First-principles data

When an O atom (bonded to 1 In, 2 Ga and 1 Zn; to 1 In and 2 Ga without the defect; 3.43 Å from the defect) at interstitial H (charge -1; as H on metal; nearest metals Ga at 1.6 Å, In at 2.7 Å, Zn at 2.8 Å, In at 3.1 Å and Ga at 3.5 Å) in amorphous In-Ga-Zn-O (In:Ga:Zn = 2:2:1) is calculated with r2SCAN meta-GGA (remark: not checked against measurements; a learned potential made the glass; usually not the lowest form at this charge; includes a lasting rearrangement of the glass; without the cell's charged background, about 0.2 eV higher per unit of positive charge; with the core hole its sign may differ), the O 1s BE shift (initial state only) vs. mean O BE of the defect-free film is -0.26 eV and the initial-state O 1s core-level binding energy shift relative to the same atom in the defect-free structure is -0.35 eV.

When an O atom (bonded to 3 In and 1 Zn; 2.90 Å from the defect) at interstitial H (charge +1; as a hydroxyl; nearest metals In at 2.5 Å, In at 2.6 Å, Zn at 2.8 Å, In at 3.1 Å and Ga at 3.3 Å) in amorphous In-Ga-Zn oxide (In:Ga:Zn = 10:1:1) is calculated with r2SCAN meta-GGA (remark: not checked against measurements; a learned potential made the glass; without the cell's charged background, about 0.2 eV higher per unit of positive charge; with the core hole its sign may differ), the O 1s BE shift (initial state only) vs. mean O BE of the defect-free film is -0.19 eV and the initial-state O 1s core-level binding energy shift relative to the same atom in the defect-free structure is 0.11 eV.